compound & case & method & remark & thermochemical reaction threshold ΔE(0 K) [eV] \\
\hline
gas-phase DEA reaction GaH$_2$Cl + e⁻ → GaH$_2$⁻ + Cl & - & PBE0-D3(BJ)//ωB97X-D3(BJ) & not checked against measurements & 3.39 \\
the gas-phase dissociative electron attachment e⁻ + TMDSO → CH3SiH(O)CH3 + SiHMe2⁻ & parent molecule: 1,1,3,3-tetramethyldisiloxane & PBE0-D3(BJ)//ωB97X-D3(BJ) & not checked against measurements & 4.67 \\
gas-phase ion-pair formation e⁻ + tBuSH → CH3C(CH2)(CH3)SH⁺ (rearranged) + H⁻ + e⁻ & parent molecule: tert-butanethiol & CCSD(T)//ωB97X-D3(BJ) & not checked against measurements & 9.80 \\
gas-phase DEA reaction SnHF$_2$ + e⁻ → SnF$_2$⁻ + H & - & CCSD(T)//ωB97X-D3(BJ) & not checked against measurements & -0.28 \\
non-resonant production of the Ba⁺/F⁻ ion pair by electron impact on gaseous BaF & - & PBE0-D3(BJ)//ωB97X-D3(BJ) & not checked against measurements & 7.91 \\
gas-phase dissociative ionization e⁻ + ZrCl3(NEt2) → ZrCl2(NEt2) + Cl⁺ + 2 e⁻ & - & ωB97M-V//ωB97X-D3(BJ) & not checked against measurements & 18.01 \\
NH$_3$⁺ + SiCl$_3$ + 2e⁻ fragmentation channel of gas-phase SiCl$_3$(NH$_3$) under electron impact & - & ωB97M-V//ωB97X-D3(BJ) & not checked against measurements & 10.46 \\
gas-phase dissociative electron attachment e⁻ + SiMe3(tBu) → SiMe3 + tBu⁻ & - & ωB97M-V//ωB97X-D3(BJ) & not checked against measurements & 3.74 \\
polar dissociation of an isolated Sb(SH)$_2$ molecule to Sb(SH)⁺ and SH⁻ by electron impact & - & PBE0-D3(BJ)//ωB97X-D3(BJ) & not checked against measurements & 8.20 \\
electron-induced ion-pair dissociation of gaseous Co(SiH$_3$)(CO)$_3$ into CO⁺ and Co(SiH$_3$)(CO)$_2$⁻ & - & r²SCAN-D4//ωB97X-D3(BJ) & not checked against measurements; the double hybrid and the other functionals disagree & 13.83 \\
electron-impact ion-pair formation from gas-phase IrOF$_2$ giving IrOF⁺ and F⁻ & - & CCSD(T)//ωB97X-D3(BJ) & not checked against measurements; some of this molecule's thresholds have a large triples correction & 10.33 \\
the gas-phase dissociative ionization e⁻ + RhOF2 → RhOF + F⁺ + 2 e⁻ & - & CCSD(T)//ωB97X-D3(BJ) & not checked against measurements; some of this molecule's thresholds have a large triples correction & 20.79 \\